Simulation summary

r²SCAN+rVV10 with HSE06 band edges gives the O_S defect in Tl3SbS3 in R3m (growth conditions most conducive to defect formation) a ΔEf(q = +2) with the Fermi energy at the VBM of 0.93 eV, a ΔEf(q = 0) with the Fermi energy at the VBM of 0.57 eV and a ΔEf(q = -2) with the Fermi energy at the VBM of 4.69 eV.

r²SCAN+rVV10 gives Sc5Bi4Te(310) surface in I4/m (terminated by Sc5Bi4Te over Sc5Bi4Te) a directionally averaged tensile surface stress of 1.5 N/m.

r²SCAN predicts that Y6RuO12(10-11) surface in R-3 (terminated by O over YO) has a surface formation energy of 1.39 J m⁻².

r²SCAN predicts that Y3Mg3RhPtCu(0001) surface in P-6 (terminated by Y3Cu over Mg3RhPt and, on the other side, terminated by Mg3RhPt over Y3Cu) has a mean surface excess energy per unit area of 1.19 J m⁻² and a mean tensile surface stress averaged over in-plane directions of 0.7 N/m.